wolframite indium niobate by evGW@r2SCAN → strong optical absorption onset E_onset at 10 μm⁻¹ 5.796 eV, R(589 nm) 12.54 %, index of refraction n for 589 nm light 2.096, optical extinction coefficient at a wavelength of 589 nm 0.000, index of refraction n for 193 nm light 3.200, optical extinction coefficient at a wavelength of 193 nm 0.799
orthorhombic Ca₂Ga₂O₅ [Ima2] by DFT (PBEsol) → strong optical absorption onset E_onset at 10 μm⁻¹ 4.295 eV, R(589 nm) 12.27 %, index of refraction n for 589 nm light 2.078, optical extinction coefficient at a wavelength of 589 nm 0.000, index of refraction n for 193 nm light 2.426, optical extinction coefficient at a wavelength of 193 nm 0.762
pyrite-type GeN₂ [Pa-3], -3% [111] uniaxial strain, lateral dimensions fixed by evGW@r2SCAN → strong optical absorption onset E_onset at 10 μm⁻¹ 5.706 eV, R(589 nm) 16.64 %, index of refraction n for 589 nm light 2.378, optical extinction coefficient at a wavelength of 589 nm 0.000, index of refraction n for 193 nm light 2.935, optical extinction coefficient at a wavelength of 193 nm 0.428
orthorhombic BaBiCuTe₃ [Cmcm], with the lattice vectors of BaYCuTe₃ by DFT (PBEsol) → strong optical absorption onset E_onset at 10 μm⁻¹ 1.597 eV, R(589 nm) 51.83 %, index of refraction n for 589 nm light 5.412, optical extinction coefficient at a wavelength of 589 nm 1.955, index of refraction n for 193 nm light 1.129, optical extinction coefficient at a wavelength of 193 nm 1.960